First-principles data

InGa₂N₂As in P3m1, no. 156 / HISS / average volume per atom 15.8 Å³ per atom